Simulation summary

Mo₂Se₅Te₃VW in Pm, No. 6
functional: DFT (LDA)
remark: doubtful: it includes the strain energy of another functional's geometry
energy of mixing from Mo3VSe5Te3 and W3VSe5Te3 in the Pm structure: -2.756 meV/atom